DFT results

| Compound | System | Theory | Remark | Result |
|---|---|---|---|---|
| the reaction HCOOH* → HCOO* + H* on Mo(110) precovered with 5.3 Cl per nm² | 1.12 nm² cell | optB88-vdW//rev-vdW-DF2 | the same calculation in rev-vdW-DF2 missed its lab check on clean surfaces' barriers; the layer rearranges into a higher form than its reference, and a lower one may exist; the barrier may be too high, as the path starts above the reactants' lowest state | reaction barrier measured from the adsorbed reactant 0.56 eV; reverse activation energy relative to the separately adsorbed products 1.85 eV |
| breakdown of CH₃N(CH)NH₂ already adsorbed on ruthenium (0001) into CH₃NCH* and NH₂* | - | r2SCAN+rVV10//rev-vdW-DF2 | the same calculation in rev-vdW-DF2 missed its lab check | reaction barrier measured from the adsorbed reactant 0.29 eV |
| C–H activation step 1,3-CHD(ad) → c-CH₂CHCHCHCHCH(ad) + H(ad) on iridium (111) | chd: 1,3-cyclohexadiene | optB88-vdW//rev-vdW-DF2 | the same calculation in rev-vdW-DF2 missed its lab check | reaction barrier measured from the adsorbed reactant 0.53 eV; E_TS relative to the gas-phase reactant -1.85 eV |
| the reaction Rh(cyclo[CCH2CH2CHCHCH2CH2CH])(EtCp)* → Rh(EtCp)* + cyclo[CCH2CH2CHCHCH2CH2CH]* on Rh(211) | - | RPBE//rev-vdW-DF2 | the saddle is mainly another motion than the bond's breaking | reaction barrier measured from the adsorbed reactant 1.00 eV |